Computed values

## triclinic MnAu2Ag6 intermetallic (P-1), uniaxial [100] strain of +2%
HSE results
N(E) within ~0.2 eV of EF: 0.251 states/eV per atom
spin polarisation near the Fermi level: -7.40 %
largest single-site spin moment (m_max): 4.561 μ_B

## orthorhombic copper tin telluride (Cu2SnTe3) (Imm2), (010) biaxial strain, ε = +1.5%
HSE results
strain energy Es: 3.800 meV atom⁻¹
average in-plane stress (σxx + σyy)/2 (tensile > 0): 1.370 GPa

## trigonal platinum germanide (PtGe4) (P3121)
r²SCAN results
atomic volume: 18.0 A^3/atom

## orthorhombic Fe2Pd3Pt2Ni intermetallic (Pmm2)
r2SCAN-L results
remark: doubtful
N(E) within ~0.2 eV of EF: 0.830 states/eV per atom

## rhombohedral tin bismuth hafnium oxide (SnBi2HfO6) (R3)
mBJ results
calculated Eg (direct): 2.649 eV

## tetragonal strontium zinc bismuth antimonide (SrZnBiSb) (I4/mmm)
GGA-PBEsol results
atomic volume: 27.7 A^3/atom

## Sc2TiO (P63/mmc)
PBEsol+DMFT results
long-time d-shell moment in the paramagnet (maximum over sites): 0.203 μ_B
maximum equal-time d-shell moment: 1.681 μ_B
quasiparticle mass renormalisation: 1.110

## tetragonal cerium iridium aluminum germanide (CeIrAl4Ge2) (P4/mmm)
mBEEF results
magnetization M: 0.16 Bohr magnetons per atom

## monoclinic tantalum gallium chloride (Ta2GaCl6) (C2/m), (001) biaxial strain, ε = -1%
LDA results
N(E) within ~0.2 eV of EF: 0.184 states/eV per atom

## trigonal CrSe4Te2W2 (P3m1)
HSE results
calculated Eg (direct): 1.196 eV

## tetragonal Hg2SeSn2Te3 (I4/mmm)
GGA-PBEsol results
ΔHf: -0.20 eV per atom

## trigonal aluminum gallium nitride (AlGaN2) (P3m1)
GW (G0W0 from PBE) results
calculated E_gap: 4.31 eV

## hexagonal zirconium aluminum thallium nitride (Zr12Al5TlN6) (P-62m)
PET-OMat-S (machine-learned potential) results
Hill shear modulus: 74.82 GPa
VRH Young's modulus: 187.8 GPa
second-order elastic constant C11: 222.5 GPa
second-order elastic constant C12: 83.58 GPa
second-order elastic constant C13: 81.87 GPa
second-order elastic constant C33: 208.8 GPa

## 3R-MoS2 (R3m), +1.5% shear strain between [1-100] and [0001]
r2SCAN+D3(BJ) results
calculated E_gap: 1.01 eV

## cubic zirconium platinum boride (Zr2Pt6B) (Fm-3m)
OFR2 results
atomic volume: 15.5 A^3/atom

## Pd3Al (Fm-3m)
PET-OMat-S (machine-learned potential) results
atomic volume: 15.0 A^3/atom